Calculated properties

[DFT (r2SCAN)] AlGaN₂(0001) contacted by RuAl: interface energy = 2.85 J/m²
[DFT (r2SCAN)] Si(110) contacted by ErSi: interface energy = 0.96 J/m²
[DFT (r2SCAN)] Mo5Si3 on AlSb(110): interface energy = 1.41 J/m²
[DFT (r2SCAN)] ZnTe(001) contacted by VGe₂: interface energy = 0.97 J/m²
[DFT (r2SCAN)] c-BN(110) contacted by Y₂Au: interface energy = 2.09 J/m²
[DFT (r2SCAN)] TaC on Ga2AsSb(001): interface energy = 1.36 J/m²
[DFT (r2SCAN)] 3C-SiC(110) contacted by LaZn₅: interface energy = 2.00 J/m²
[DFT (r2SCAN)] InAs(100) contacted by Mg: interface energy = -0.52 J/m²
[DFT (r2SCAN)] β-Ga₂O₃(-201) contacted by Ag: interface energy = 1.39 J/m²
[DFT (r2SCAN)] Ge(111) contacted by CuS: interface energy = -0.55 J/m²
[DFT (r2SCAN)] Cr on AlP(110): interface energy = 1.22 J/m²
[DFT (r2SCAN)] SiGe(100) contacted by Ca₅Sb₃: interface energy = 0.25 J/m²